Computed values

m-zirconium oxide, N-vacancy pair (N_O–V_O), charge 0, spin 1/2, on the O site with 4 Zr at a mean 2.21 Å and the O site with 3 Zr at a mean 2.09 Å, about C1 symmetry, nucleus: Zr with 5 O at 2.09 to 2.18 Å and 1 N at 2.12 Å, 4.14 Å from the atom with the most spin; HSE06 (remark: not checked against measurements); ⁹¹Zr quadrupole coupling constant CQ -64.1 MHz; quadrupolar asymmetry parameter ηQ 0.81
the gas-phase reaction BCl3 + NH3 → BCl2(NH2) + HCl; transition-state theory on PBE0-D3(BJ) (remark: not checked against measurements; the barrier from the reactants' complex may be much higher); log10 of the pseudo-first-order rate coefficient (s⁻¹) at 200 °C under 100 Pa of the co-reactant 2.0; log10 of the pseudo-first-order rate coefficient (s⁻¹) at 300 °C under 100 Pa of the co-reactant 2.1; log10 of the pseudo-first-order rate coefficient (s⁻¹) at 400 °C under 100 Pa of the co-reactant 2.3
amorphous Si2N2O with 1.7 NH2, 3.4 OH and 3.4 NH per nm², C atom (in C5HF6O2, which has no bond to the surface; bonded to 3 F and C; one of 2 alike) of reacted hexafluoroacetylacetone (enol) (split into C5HF6O2 (with no bond to the surface) and H (on N)), coverage 0.85 per nm²; r2SCAN on r2SCAN+rVV10 geometries (remark: one small patch, and a learned potential made the glass; the surface is metastable, as it has a lower form; other products may be lower); ground-state Bader charge of C 1.83 e; q_Bader(C) with the core hole (hole charge included) 0.89 e; core-hole-induced increase in the adsorbate's Bader electron count (overestimates CT) 0.07; range of initial-state C 1s core-level shifts among like atoms (max − min) 0.13 eV
amorphous Ga2O3, O atom (bonded to 3 Ga at 1.87 to 1.93 Å) (the lower in coupling of 2 such), no defects, quench #1; r2SCAN with semicore states (remark: such values missed their lab check; a learned potential made the glass); ¹⁷O quadrupole coupling C_Q (eQV_zz/h) 5.87 MHz
hydrogen-terminated Si(001)-2×1 surface with SB steps in the rebonded configuration, reaction BH3(g) + H* → BH2* + H2(g) (exchange with a surface group; the two bonds swap partners) at a surface Si atom that is rebonded to a step, 4.73 nm² supercell; r2SCAN+rVV10 (remark: not checked against measurements; a higher saddle may lie on the way; other bonds change too; the saddle covers only a later part of the step); reverse barrier height with respect to the products in their adsorbed state 0.65 eV
clean Ru(0001), reaction Ru(tmm)(CO)3 → C7H5O3Ru* + H* (by C-H scission; Ru(tmm)(CO)3 = tricarbonyl(trimethylenemethane)ruthenium) at a full inhibitor layer of 3-hexyne (bound by hexyne → C6H9* + ½ H2; 3.2 per nm²), less one molecule per cell,, supercell area 1.57 nm², p_gas = 10 Pa; transition-state theory on optB88-vdW//r2SCAN+rVV10 (remark: not checked against measurements; assumes that the H is carried off; with estimated vibrations); log10(net TOF / s⁻¹) at 150 °C, without competing reactions -10.9; log10(net TOF / s⁻¹) at 250 °C, without competing reactions -9.0; log10(net TOF / s⁻¹) at 350 °C, without competing reactions -7.8
gas-phase reaction C6H5NH2 + cyclo[OSiH2OSiH2] → C6H5NHSiH2OSiH2OH, second reactant: a molecular model of a siloxane ring of two Si; surface modeled: silica; r2SCAN-D4//ωB97X-D3(BJ) (remark: not checked against measurements); heat of reaction ΔH at 298 K -96.5 kJ/mol
the reaction SiF3CH3* → SiF2CH3* + F* on Ni/Si-terminated NiSi(111); r2SCAN+rVV10//rev-vdW-DF2 (remark: not checked against measurements); surface reaction energy ΔE, each adsorbate in its own cell -1.00 eV